formula	space group	system	theory	remark	result
Pt₂Co₂SiPd₃	#6	-	DFT-PBEsol	-	electronic density of states near the Fermi level (within about 0.2 eV) 0.954 states/eV per atom; spin polarization near the Fermi level -57.49 %; maximum atom-resolved spin moment 1.822 μ_B
delta′-Ti₂N	-	-	DFT (LDA)	-	electronic density of states near the Fermi level (within about 0.2 eV) 0.430 states/eV per atom
WMo₃N₂	#44	+1.6% equibiaxial strain in (100), other strain components zero	DFT-PBE	-	electronic density of states near the Fermi level (within about 0.2 eV) 0.548 states/eV per atom; ΔE vs. the undeformed cell 12.56 meV atom⁻¹; average in-plane stress (tensile positive) 10.01 GPa
CoAg₂Cu	#40	uniaxially strained by +2% along [010], zero transverse strain	DFT-PBE	-	electronic density of states near the Fermi level (within about 0.2 eV) 0.753 states/eV per atom; spin polarization near the Fermi level -57.45 %; maximum atom-resolved spin moment 1.630 μ_B
Li₂HfMoO₄	#187	-	DFT-PBEsol	-	electronic density of states near the Fermi level (within about 0.2 eV) 0.647 states/eV per atom
CoPd3	Pm-3m	-	DFT-PBEsol	-	electronic density of states near the Fermi level (within about 0.2 eV) 1.558 states/eV per atom; average vF 2.555 10⁵ m/s; spin polarization near the Fermi level -64.27 %; Voigt–Reuss–Hill shear modulus 78.81 GPa; Hill-averaged Young's modulus 209.5 GPa; c11 265.6 GPa
BiSbSe₄	#65	-	DFT-PBEsol	-	electronic density of states near the Fermi level (within about 0.2 eV) 0.749 states/eV per atom
Sr₂TiRuO₆	#87	biaxial ε∥ = +1%, (100) plane	LDA (VWN)	-	electronic density of states near the Fermi level (within about 0.2 eV) 0.577 states/eV per atom
TiSnSe₂Te₂	-	2D sheet	DFT-PBEsol	-	electronic density of states near the Fermi level (within about 0.2 eV) 0.421 states/eV per atom
PtNi3Ge2Si2	Pm	-	RPBE	-	electronic density of states near the Fermi level (within about 0.2 eV) 0.306 states/eV per atom
In₃AlGaN₂Sb₃	#8	-	DFT-PBE	-	electronic density of states near the Fermi level (within about 0.2 eV) 0.183 states/eV per atom
Sn₂Si₃	#44	using the Ge₂Si₃ cell parameters	DFT (LDA)	-	electronic density of states near the Fermi level (within about 0.2 eV) 0.083 states/eV per atom
ZrTiSSe₃	#156	under 3 GPa pressure	DFT-PBE	-	electronic density of states near the Fermi level (within about 0.2 eV) 0.230 states/eV per atom
MnS	P63/mmc	-	DFT-PBE	doubtful	electronic density of states near the Fermi level (within about 0.2 eV) 0.066 states/eV per atom
PtCu₂	#12	-	DFT-PBEsol	-	electronic density of states near the Fermi level (within about 0.2 eV) 0.490 states/eV per atom
NiCuAl₄	#65	-	DFT-PBEsol	-	electronic density of states near the Fermi level (within about 0.2 eV) 0.346 states/eV per atom
W₃GeSi₅	#42	-	WC	doubtful	electronic density of states near the Fermi level (within about 0.2 eV) 0.109 states/eV per atom
Mo₃Ir	#223	biaxial ε∥ = -0.75%, (110) plane	DFT (LDA)	-	electronic density of states near the Fermi level (within about 0.2 eV) 1.204 states/eV per atom
NbMoRuCo	#47	biaxial ε∥ = -1%, (100) plane	DFT (LDA)	-	electronic density of states near the Fermi level (within about 0.2 eV) 1.058 states/eV per atom; average vF 4.638 10⁵ m/s; ΔE vs. the undeformed cell 2.404 meV atom⁻¹; average in-plane stress (tensile positive) -2.858 GPa
AuLiZn₂	#225	using the AuScZn₂ cell parameters	revTPSS	-	electronic density of states near the Fermi level (within about 0.2 eV) 0.261 states/eV per atom; average vF 12.41 10⁵ m/s
Mo₂Nb₂CN₃	#139	under 10 GPa pressure	DFT (LDA)	-	electronic density of states near the Fermi level (within about 0.2 eV) 0.564 states/eV per atom
PbBi₂RuO₆	#25	under 8 GPa pressure	DFT-r2SCAN	-	electronic density of states near the Fermi level (within about 0.2 eV) 0.280 states/eV per atom
SnReSe4	P-6m2	+1.6% biaxial strain in the (0001) plane, other dimensions held	rev-vdW-DF2	-	electronic density of states near the Fermi level (within about 0.2 eV) 0.510 states/eV per atom; ΔE vs. the undeformed cell 5.689 meV atom⁻¹; average in-plane stress (tensile positive) 2.608 GPa
SrIr2	Fd-3m	-	DFT-PBE	-	electronic density of states near the Fermi level (within about 0.2 eV) 1.002 states/eV per atom
Ag	P6/mmm	-	DFT (LDA)	-	electronic density of states near the Fermi level (within about 0.2 eV) 0.263 states/eV per atom; average vF 12.97 10⁵ m/s
NbTiO₄	#65	-	DFT-r2SCAN	-	electronic density of states near the Fermi level (within about 0.2 eV) 0.558 states/eV per atom
rock-salt SiC	#225	-	DFT (LDA)	-	electronic density of states near the Fermi level (within about 0.2 eV) 0.129 states/eV per atom; total energy with respect to the P63mc structure (form 1) 674.8 meV atom⁻¹; average vF 5.099 10⁵ m/s
BiAs₃Se₂Te₄	#44	-	revPBE	-	electronic density of states near the Fermi level (within about 0.2 eV) 0.505 states/eV per atom
Pt₂InBi	#31	-	DFT-PBEsol	-	electronic density of states near the Fermi level (within about 0.2 eV) 0.492 states/eV per atom
beta′-MgAg	-	under 8 GPa pressure	DFT-PBE	-	electronic density of states near the Fermi level (within about 0.2 eV) 0.276 states/eV per atom; average vF 12.97 10⁵ m/s
GeInSbSe₄	#160	-	DFT-r2SCAN	-	electronic density of states near the Fermi level (within about 0.2 eV) 0.326 states/eV per atom
ZrPd5	F-43m	-	DFT-PBE	-	electronic density of states near the Fermi level (within about 0.2 eV) 0.729 states/eV per atom